First-principles data

H2O adsorbed on a (321) molybdenum surface already carrying 1.8 acetylacetonate groups per square nanometer, 1.67 nm² cell, acac: acetylacetonate by r²SCAN+rVV10//rev-vdW-DF2 (remark: the same calculation in rev-vdW-DF2 missed its lab check on clean surfaces; the layer has a lower arrangement that the search missed) -> adsorption energy E_ads (negative = bound) -0.96 eV
gas-phase protolysis SiH(N(CH3)2)3 + HCOOH → Si(N(CH3)2)3(OCHO) + H2 by PBE0-D3(BJ)//ωB97X-D3(BJ) (remark: the same calculation in ωB97M-V missed its lab check on activation energies) -> enthalpy of the singlet transition state relative to the separated reactants at 298 K 98.2 kJ/mol
monoclinic hafnium dioxide (space group P2_1/c), Li-C pair (Li(i)–C(O)), charge 0, spin 1/2, on the O site with 4 Hf at a mean 2.20 Å, about C1 symmetry, nucleus: Li with 4 O at 1.83 to 2.16 Å, 1 C at 2.09 Å and 2 Hf at 2.44 to 2.55 Å, part of the defect, 2.09 Å from the atom with the most spin by DD-PBE0 on HSE06 geometries -> ⁷Li isotropic hyperfine coupling constant -3.86 MHz, ⁷Li dipolar hyperfine coupling T (A∥ = a_iso + 2T) 1.71 MHz, ⁷Li quadrupolar coupling constant C_Q 0.16 MHz, Voronoi spin population of the atom -0.001 electrons
low-cristobalite SiO2(101) with 4.9 single silanol groups per square nanometre, reaction O-Fe(C5H5)* + HCOOH → O-Fe(O2CH)* + CpH (co-reactant's ligand exchange; following O-H* + FeCp2 → O-Fe(C5H5)* + CpH; the grafted Fe is bonded to one O and one OH of the surface), 1.63 nm² cell by RPBE//r²SCAN+rVV10 (remark: r2SCAN+rVV10 missed its lab check on barriers) -> barrier height referenced to the adsorbed state 0.23 eV, ΔE‡ measured from the infinitely separated reactants 0.16 eV, reverse reaction barrier relative to the adsorbed product state 0.31 eV, ΔE‡_overall, largest rise from any state to a subsequent one, desorption step included 0.23 eV
a-Ga-Zn-O (cation ratio Ga:Zn = 2:1), O atom (bonded to 2 Ga and 1 Zn; 3.38 Å from the defect) at interstitial H (charge +1; as a hydroxyl; nearest metals Ga at 2.2 Å, Ga at 2.4 Å, Ga at 2.6 Å, Ga at 3.1 Å and Zn at 3.3 Å) by r2SCAN (remark: not checked against measurements; a learned potential made the glass; without the cell's charged background, about 0.2 eV higher per unit of positive charge; with the core hole its sign may differ) -> initial-state O 1s core-level shift (CLS) from the mean O binding energy in the defect-free film 0.10 eV, O 1s binding energy shift in the initial-state approximation, relative to the same atom without the defect -0.02 eV
YAl3N4 (space group Cm), Li incorporated on the Y sublattice (LiY), an ordered alloy, with the pure elements as reservoirs by rev-vdW-DF2 with HSE06 band edges (remark: not converged with the cell's size; not checked against measurements) -> formation energy for E_F in the middle of the band gap 2.67 eV, stable charge state q at midgap E_F 0.00 e
amorphous multicomponent oxide with In, Ga and Zn cations in a mole ratio of 1:1:4, Zn atom (bonded to 3 O and 1 H; to 4 O without the defect; 1.71 Å from the defect) at interstitial H (charge -1; as H on metal; nearest metals Zn at 1.6 Å, Zn at 1.7 Å, In at 2.9 Å, In at 2.9 Å and Zn at 3.0 Å) by r2SCAN (remark: not checked against measurements; a learned potential made the glass; usually not the lowest form at this charge; without the cell's charged background, about 0.2 eV higher per unit of positive charge; with the core hole its sign may differ) -> initial-state Zn 1s core-level shift (CLS) from the mean Zn binding energy in the defect-free film 0.24 eV, Zn 1s binding energy shift in the initial-state approximation, relative to the same atom without the defect 0.11 eV
a-In-Ga-O (cation ratio In:Ga = 2:1), O atom (bonded to 2 In and 1 Ga; 3.38 Å from the defect) at an O vacancy with one H 2.8 Å away (charge -1; as H on metal; the missing O was bonded to 2 In and 2 Ga; the metals nearest to the vacant site are In at 1.8 Å, Ga at 1.9 Å, In at 2.2 Å, Ga at 2.5 Å and Ga at 3.6 Å) by r2SCAN (remark: such values missed their lab check; a learned potential made the glass; metals trap two of the electrons, and in HSE06 such forms are almost never as stable as charge +1; includes a lasting rearrangement of the glass) -> ¹⁷O NMR quadrupolar coupling parameter C_Q 4.60 MHz, quadrupole asymmetry parameter η 0.16
the reaction CH3C(CH2)NH2* → CH2C(CH2)NH2* + H* on Al/Cu-terminated η2-CuAl(001) (axes b < c < a) by RPBE//rev-vdW-DF2 -> activation energy from the adsorbed reactant 1.31 eV, TS energy vs. gas-phase reactant 0.30 eV
amorphous In-Ga-Zn oxide (In:Ga:Zn = 2:1:3), Zn atom (bonded to 5 O; 2.98 Å from the defect) at interstitial H (charge -1; as H on metal; nearest metals Zn at 1.7 Å, Ga at 1.8 Å, In at 2.6 Å, Ga at 3.0 Å and Zn at 3.0 Å) by HSE06 on r²SCAN geometries (remark: such values missed their lab check; a learned potential made the glass; usually not the lowest form at this charge) -> C_Q (e²qQ/h) of ⁶⁷Zn 12.1 MHz
3C-SiC (space group F-43m), Cl on C's site, charge +2, 1 unpaired electron, no free-carrier scattering, 1e20 defects/cm³ by HSE06 (partly with r²SCAN force constants) + T-matrix and Boltzmann transport (remark: the same calculation in r2SCAN missed its lab check on dopants that give free carriers; the defect's scattering is probably a little low; leaves out scattering by the defect's spin or reorientation; may not be converged in the phonon mesh; from a small supercell, whose images affect the defect strongly) -> phononic thermal conductivity k_ph at 200 K 384 W/m-K, phononic thermal conductivity k_ph at 400 K 193 W/m-K, phononic thermal conductivity k_ph at 600 K 135 W/m-K
clean (10-10)-oriented AlN surface, Cl atom (bonded to Al of the surface) of reacted Cl2 (split into Cl (on Al) and Cl (on N)), coverage 1.08 per nm² by r²SCAN ΔSCF on r²SCAN+rVV10 geometries (remark: its lab check passed, but had no case like this; other products may be lower) -> Cl 2p3/2 core-level binding energy (CLBE, from the surface's pre-adsorption vacuum level, aligned to one measured peak) 203.49 eV